First-principles data

BEEF-vdW predicts that Ti₂V₄MoWC₄ (Cm) (remark: doubtful: it includes the strain energy of another functional's geometry) has a heat of formation of -0.46 eV atom⁻¹.
SevenNet-l3i5 (machine-learned potential) gives YScAl₄ (Pmma) a heat of formation of -0.53 eV atom⁻¹.
DFT (r2SCAN) predicts that perovskite MgGeO₃ has a heat of formation of -2.30 eV atom⁻¹. Measurements on MgGeO3 (phase not stated) find a formation enthalpy of -1208.3 kJ/mol (298 K).
DFT (r2SCAN) predicts that PuSi₃ (P4/mmm) has a heat of formation of -0.35 eV atom⁻¹.
MS1 gives GaBiS (C2/m) (remark: doubtful: it includes the strain energy of another functional's geometry) a heat of formation of -0.31 eV atom⁻¹.
DFT (r2SCAN) gives VHfTaO₆ (P4₂nm) a heat of formation of -3.26 eV atom⁻¹.
PET-MAD-S 1.6 (machine-learned potential) gives Cd₄Sb₂S (I4/mmm) a heat of formation of 0.00 eV atom⁻¹.
PET-OMat-S (machine-learned potential) gives Rh₈Cu (I4/mmm) a heat of formation of 0.05 eV atom⁻¹.
DFT-LDA gives HfTiW₂Si₄ (Pmmm) (remark: doubtful: it includes the strain energy of another functional's geometry) a heat of formation of -0.24 eV atom⁻¹.
PBE+U predicts that AgCuNiO₂ (Pnma) has a heat of formation of -0.45 eV atom⁻¹.
hybrid DFT (HSE06) gives W₃Ru₄Ti (I4/mmm) a heat of formation of -0.12 eV atom⁻¹.
r²SCAN+rVV10 gives V₂MoS₄Se₂ (P6̄m2) a heat of formation of -0.98 eV atom⁻¹.